DFT results

Within PBE, K2Au8SnGe3 (space group Fmm2) (remark: doubtful: the cell and its end members may not have kept one structure) is found to have an enthalpy of mixing ΔH_mix from the I4/mcm end members KAu₄Sn₂ and KAu₄Ge₂ of 4.203 meV/atom.